Relaxed structures from a DFT study of these cases:
- Ir in place of one Ti atom 0.2 Å below the Si/Ti-terminated Ti5Si3(0001) surface
- Ir in place of one Ti atom 1.1 Å below the Si/Ti-terminated Ti5Si3(0001) surface
- Ir in place of one Ti atom 3.8 Å below the Si/Ti-terminated Ti5Si3(0001) surface
- Ir in place of one Ti atom 5.1 Å below the Si/Ti-terminated Ti5Si3(0001) surface

They can include metastable forms, forms that only their symmetry keeps from distorting, and reference structures, such as a clean host or a free molecule. Many lattices were held, and may come from another functional. Learned potentials proposed many of the starting structures, and made any amorphous part.

A slab (1 Ir, 18 Si and 27 Ti atoms), relaxed in rev-vdW-DF2 with the first 16 atoms held:
46
Lattice="7.4436 0 0 -3.7218 6.4463 0 0 0 26.3" pbc="T T F"
Si 2.915 0 5.5
Ti 5.585 0 5.5
Ti 0.929 1.609 5.5
Si -1.458 2.524 5.5
Si 2.264 3.922 5.5
Ti -2.793 4.837 5.5
Ti 3.722 2.149 6.776
Ti 0 4.298 6.776
Ti 1.858 0 8.052
Si 4.529 0 8.052
Ti -0.929 1.609 8.052
Si 1.458 2.524 8.052
Si -2.264 3.922 8.052
Ti 2.793 4.837 8.052
Ti 3.722 2.149 9.328
Ti 0 4.298 9.328
Si 2.925 0 10.62
Ti 5.598 0 10.603
Ti 0.924 1.598 10.604
Si -1.459 2.531 10.599
Si 2.262 3.916 10.6
Ti -2.797 4.848 10.605
Ti 3.727 2.156 11.876
Ti 0.005 4.29 11.876
Ti -0.922 1.596 13.143
Ti 2.8 4.849 13.144
Ti 1.852 0 13.196
Si 4.519 0 13.151
Si 1.464 2.53 13.154
Si -2.258 3.916 13.156
Ti 3.722 2.149 14.443
Ti 0.001 4.297 14.443
Ti 1.899 6.445 15.649
Si 3.028 0 15.744
Ti 0.93 1.592 15.681
Si -1.46 2.545 15.702
Si 2.261 3.899 15.707
Ti -2.793 4.854 15.684
Ti 3.757 2.239 17.158
Ti 0.025 4.207 17.157
Ir 1.749 0.001 17.817
Ti -0.857 1.484 18.04
Ti 2.858 4.952 18.047
Si 0.77 6.445 18.181
Si 1.491 2.413 18.306
Si -2.236 4.04 18.315

A slab (1 Ir, 18 Si and 27 Ti atoms), relaxed in rev-vdW-DF2 with the first 16 atoms held:
46
Lattice="7.4436 0 0 -3.7218 6.4463 0 0 0 26.3" pbc="T T F"
Si 2.915 0 5.5
Ti 5.585 0 5.5
Ti 0.929 1.609 5.5
Si -1.458 2.524 5.5
Si 2.264 3.922 5.5
Ti -2.793 4.837 5.5
Ti 3.722 2.149 6.776
Ti 0 4.298 6.776
Ti 1.858 0 8.052
Si 4.529 0 8.052
Ti -0.929 1.609 8.052
Si 1.458 2.524 8.052
Si -2.264 3.922 8.052
Ti 2.793 4.837 8.052
Ti 3.722 2.149 9.328
Ti 0 4.298 9.328
Ti 5.602 0.001 10.599
Ti 0.922 1.595 10.599
Si -1.461 2.533 10.606
Si 2.258 3.914 10.606
Ti 4.642 4.851 10.599
Si -0.797 6.445 10.606
Ti 3.722 2.149 11.879
Ti 0 4.298 11.873
Si 1.455 2.528 13.147
Si -2.259 3.922 13.148
Si 0.805 6.442 13.148
Ti -0.929 1.612 13.168
Ti 2.79 4.836 13.169
Ti -1.861 6.444 13.168
Ti 3.722 2.149 14.432
Ti 0 4.297 14.454
Si 2.953 0.018 15.731
Ti 5.632 0.021 15.66
Ti 0.924 1.558 15.66
Si 5.951 2.548 15.731
Si 2.261 3.88 15.732
Ti 4.609 4.867 15.661
Ir 0 4.297 17.025
Ti 3.722 2.148 17.124
Ti 1.708 0.058 18.042
Ti 6.539 1.448 18.041
Ti 2.919 4.937 18.042
Si 1.422 2.612 18.127
Si -2.169 3.907 18.127
Si 0.748 6.37 18.127

A slab (1 Ir, 18 Si and 27 Ti atoms), relaxed in rev-vdW-DF2 with the first 16 atoms held:
46
Lattice="7.4436 0 0 -3.7218 6.4463 0 0 0 26.3" pbc="T T F"
Si 2.915 0 5.5
Ti 5.585 0 5.5
Ti 0.929 1.609 5.5
Si -1.458 2.524 5.5
Si 2.264 3.922 5.5
Ti -2.793 4.837 5.5
Ti 3.722 2.149 6.776
Ti 0 4.298 6.776
Ti 1.858 0 8.052
Si 4.529 0 8.052
Ti -0.929 1.609 8.052
Si 1.458 2.524 8.052
Si -2.264 3.922 8.052
Ti 2.793 4.837 8.052
Ti 3.722 2.149 9.328
Ti 0 4.298 9.328
Ti 0.923 1.609 10.618
Si -1.458 2.526 10.608
Si 2.263 3.92 10.608
Ti -2.79 4.842 10.618
Si -0.805 6.445 10.608
Ti 1.866 6.441 10.618
Ti 3.722 2.148 11.875
Ti 0 4.297 11.862
Ti 1.822 0.024 13.145
Ti 6.512 1.566 13.145
Ti 2.831 4.856 13.145
Si 1.464 2.549 13.185
Si -2.246 3.904 13.185
Si 0.782 6.439 13.186
Ti 3.722 2.148 14.413
Ir 0 4.296 14.439
Si -1.469 2.577 15.615
Si 2.223 3.885 15.615
Si -0.755 6.429 15.615
Ti 5.648 0.029 15.653
Ti 0.924 1.54 15.653
Ti 4.594 4.876 15.653
Ti 3.722 2.149 17.096
Ti 0 4.297 17.141
Ti -0.939 1.641 17.992
Ti 2.77 4.811 17.992
Ti -1.829 6.439 17.993
Si 4.571 0.001 18.229
Si 1.438 2.487 18.229
Si 5.157 3.957 18.23

A slab (1 Ir, 18 Si and 27 Ti atoms), relaxed in rev-vdW-DF2 with the first 16 atoms held:
46
Lattice="7.4436 0 0 -3.7218 6.4463 0 0 0 26.3" pbc="T T F"
Si 2.915 0 5.5
Ti 5.585 0 5.5
Ti 0.929 1.609 5.5
Si -1.458 2.524 5.5
Si 2.264 3.922 5.5
Ti -2.793 4.837 5.5
Ti 3.722 2.149 6.776
Ti 0 4.298 6.776
Ti 1.858 0 8.052
Si 4.529 0 8.052
Ti -0.929 1.609 8.052
Si 1.458 2.524 8.052
Si -2.264 3.922 8.052
Ti 2.793 4.837 8.052
Ti 3.722 2.149 9.328
Ti 0 4.298 9.328
Si 2.961 0 10.648
Ti 5.594 0 10.579
Ti 0.92 1.57 10.593
Si -1.447 2.533 10.587
Si 2.274 3.913 10.588
Ti -2.802 4.876 10.593
Ti 3.76 2.179 11.859
Ti 0.038 4.267 11.859
Si 4.546 0 13.127
Ti -0.903 1.579 13.139
Si 1.495 2.485 13.119
Si -2.227 3.961 13.12
Ti 2.819 4.867 13.139
Ir 2.042 -0.001 13.178
Ti 3.762 2.185 14.394
Ti 0.04 4.261 14.394
Si 2.989 0 15.597
Ti 0.898 1.551 15.632
Ti -2.824 4.896 15.632
Ti 5.608 0 15.669
Si -1.465 2.561 15.673
Si 2.257 3.886 15.673
Ti 3.714 2.14 17.083
Ti -0.008 4.307 17.083
Ti 1.84 0 17.958
Ti 6.484 1.629 18.06
Ti 2.762 4.817 18.06
Si 4.542 0 18.23
Si 1.425 2.49 18.201
Si 5.147 3.957 18.202
